Computed values

the reaction MoH2Cp2* → MoH2(cyclo[CCHCHCHCH])(Cp)* + H* on Mo(111)
functional: harmonic transition-state theory on r2SCAN+rVV10//rev-vdW-DF2
remark: the same calculation in rev-vdW-DF2 missed its lab check on barriers; an adsorbate's ring lies on the surface, and has nearly left its metal; it probably has a faster way to split; only an estimate, as no saddle converged; further bonds break past the saddle
log10 of the forward rate constant in s⁻¹ at 200 °C: 0.6
log10 of the forward rate constant in s⁻¹ at 300 °C: 2.8
log10 of the forward rate constant in s⁻¹ at 400 °C: 4.4
log10 of the reverse rate constant in s⁻¹ at 300 °C, per site at unit coverages: -1.4

acetylacetone (enol) adsorbed on bare TiC(100), coverage 0.82 per nm², intact
functional: vdW-DF2
remark: a bond of the surface opens
minimum C_ads–C_surf bond length: 1.48 Å

interstitial N atom in the vicinity of the a-HfO₂/a-InGaZn₄O₇ interface, 0.6 Å into the amorphous HfO2 from interface 2, bonded to 3 O at charge +5, bonded to 1 Hf + 1 In + 1 O + 1 Zn at charge -1
functional: HSE06
remark: one site in one model; its depth differs with its charge
M_tot (spin) for charge state +5: 0.00 μ_B
d(N–O), shortest bond of the N atom, q = +5: 1.219 Å
partial charge of the nitrogen atom from intrinsic atomic orbitals, charge state +5: 0.79 e

hydroxylated monoclinic-phase HfO₂(1̄11) at 2.3 terminal plus 2.3 bridging OH per nm², reaction O-GaMe2* + H2O → O-GaMe(OH)* + CH4 (co-reactant's ligand exchange; following O-H* + GaMe3 → O-GaMe2* + CH4; the grafted Ga is bonded to one O and one OH of the surface), cell area 1.31 nm²
functional: HSE06-D3(BJ)//r2SCAN+rVV10
calculated gap between the highest occupied and lowest unoccupied levels of the unreacted thin slab (surface states included): 5.44 eV
highest occupied level of the slab relative to the vacuum level before the reaction: -7.17 eV
lowest unoccupied energy level of the starting slab with respect to vacuum: -1.73 eV
calculated gap between the highest occupied and lowest unoccupied levels of the thin slab at the transition state (surface states included): 5.81 eV
calculated E_LUMO − E_HOMO of the thin slab after the step (surface states counted, any volatile product removed): 5.88 eV
slab HOMO energy vs. vacuum after reaction (any gas-phase product removed): -7.30 eV

Al3Sc (Pm-3m), randomly placed Ru atoms on Al sites, 5.8 per 100 lattice sites, or 8% of the Al sites
functional: r2SCAN on PBEsol geometries
g(EF), electronic density of states per atom at the Fermi level: 0.39 states/(eV atom)

the aqueous cleavage of the Ge-O bond of Ge(SiH3)3-OH (a cluster model of SiGe) by acid hydrolysis with H3O⁺, 3 further explicit waters, etchant at 1 mol/L, associative path
functional: ωB97M-V/SMD//B3LYP-D4
remark: this method missed its lab check; a structure keeps a stray imaginary mode
electronic energy of the intermediate (IM, adduct) relative to the separated-reactant asymptote: -44.2 kJ mol⁻¹

SiHBr₃ on the Si-terminated (110) surface of Mo₅Si₃
functional: optB88-vdW//rev-vdW-DF2
remark: the same calculation in rev-vdW-DF2 missed its lab check
ΔE_ads (negative for stable adsorption): -0.63 eV
reaction energy to form it from the gases HBr, SiH₄ and H₂: -2.99 eV

α-dibismuth tritelluride, point defect Be_Bi
functional: HSE06
minimum Be–Te interatomic distance in charge state -1: 2.40 Å
Be displacement from the ideal lattice site, charge state -1: 1.19 Å

gaseous LiI, name: lithium iodide
functional: binary-encounter-Bethe (BEB) theory on G0W0 levels//ωB97X-D3(BJ)
remark: not checked against measurements
total electron-impact ionization cross section at 10 eV: 1.06 Å²
total electron-impact ionization cross section at 12 eV: 2.75 Å²
total electron-impact ionization cross section at 15 eV: 4.76 Å²
total electron-impact ionization cross section at 20 eV: 6.89 Å²
total electron-impact ionization cross section at 30 eV: 8.90 Å²
total electron-impact ionization cross section at 50 eV: 9.38 Å²

ordered Hf₀.₅Zr₀.₅O₂ (Pc, #7), La_Hf–Al_Zr, ferroelectric orthorhombic phase with alternating (001) planes of Hf and Zr, q = -2
functional: r2SCAN
remark: such values missed their lab check
O 1s BE shift vs. defect-free bulk in the initial-state approximation (single atom 3.1 Å from the defect centre, 2nd highest in value of 3 environments at this distance): -0.43 eV
initial-state O 1s core-level binding-energy shift relative to the perfect crystal (single atom 3.1 Å from the defect center, highest value among 3 inequivalent sites at that distance): -0.35 eV
initial-state shift in O 1s core-electron binding energy (ΔCEBE) from its perfect-crystal value, for a single atom 3.2 Å from the defect center: -0.51 eV
initial-state shift in O 1s core-electron binding energy (ΔCEBE) from its perfect-crystal value, for a single atom 3.4 Å from the defect center: -0.38 eV
initial-state shift in O 1s core-electron binding energy (ΔCEBE) from its perfect-crystal value, for a single atom 3.6 Å from the defect center: -0.24 eV
initial-state shift in O 1s core-electron binding energy (ΔCEBE) from its perfect-crystal value, for a single atom 4.0 Å from the defect center: -0.36 eV

amorphous InZnO_x (In/Zn = 5/1), O atom (bonded to 4 In; 2.52 Å from the defect) at an O vacancy holding one H (charge +1; as H on metal; the missing O was bonded to 3 In; nearest metals In at 1.9 Å, In at 2.0 Å, In at 2.1 Å, Zn at 3.5 Å and In at 3.5 Å)
functional: LAK on r2SCAN geometries
remark: such values missed their lab check; a learned potential made the glass; the sign means little, as η is near 1
nuclear quadrupole coupling constant C_Q of ¹⁷O: -2.11 MHz

wurtzite aluminium nitride (P6₃mc, #186), point defect Sc_Al, electrically neutral
functional: PBEsol (partly with r2SCAN force constants) + T-matrix
remark: not checked against measurements
lowest frequency of resonant phonon scattering, identified from phase shifts, sharp or broad: 5.3 THz